Crystal & Symmetry & Case & Theory & Work function Φ [eV] \\
\hline
IrCo$_4$ & No. 87 & (110) face, 7.9 Å film & DFT (PBEsol) & 4.32 \\
SrAuAg & No. 62 & (110) face, 4.0 Å film & DFT (PBEsol) & 3.02 \\
NbSiSb & No. 129 & (101) face, 9.9 Å film & r2SCAN+SOC & 4.78 \\
Ba$_8$Sr$_6$Ir & No. 148 & (11-20) face, 11.4 Å film & HSE06 hybrid DFT & 2.41 \\
Sc3PTe & P21/m & (010) surface, 3.9 Å film & TM & 3.36 \\
Co$_4$Ga$_3$Al & No. 123 & (110) face, 8.0 Å film & HISS & 4.70 \\
Hf$_2$Zr$_2$NbN$_5$ & No. 44 & (010) face, 9.0 Å film & HSE06 hybrid DFT & 2.09 \\
Nb3Ru & Cmcm & (110) surface, 10.4 Å film & optB86b-vdW & 3.86 \\